Simulation summary

DFT (PBEsol) predicts that Ti₄₈Si₁₂C₄₀ with an amorphous structure (melt-quench model) (remark: some light atoms bonded to each other; a learned potential made the glass) has a typical nearest Si–Si distance of 2.45 angstrom, a typical Si→C NN distance of 1.95 angstrom, a typical Si→Ti NN distance of 2.52 angstrom, a typical nearest C–C distance of 1.98 angstrom, a typical C→Ti NN distance of 2.08 angstrom and a typical nearest Ti–Ti distance of 2.78 angstrom.

DFT (PBEsol) predicts that Mo₃₆Si₂₄O₄₀ with an amorphous structure (melt-quench model) (remark: its elements have begun to separate, so it may depend on the cell's size; a learned potential made the glass) has a typical nearest Si–Si distance of 2.92 angstrom, a typical Si→Mo NN distance of 2.59 angstrom, a typical Si→O NN distance of 1.64 angstrom, a typical nearest Mo–Mo distance of 2.53 angstrom, a typical Mo→O NN distance of 2.12 angstrom and a typical nearest O–O distance of 2.57 angstrom.

DFT (PBEsol) predicts that Ti₃₆Si₂₄O₄₀ with an amorphous structure (melt-quench model) (remark: its elements have begun to separate, so it may depend on the cell's size; a learned potential made the glass) has a typical nearest Si–Si distance of 2.39 angstrom, a typical Si→Ti NN distance of 2.57 angstrom, a typical Si→O NN distance of 3.04 angstrom, a typical nearest Ti–Ti distance of 2.91 angstrom, a typical Ti→O NN distance of 1.93 angstrom and a typical nearest O–O distance of 2.52 angstrom.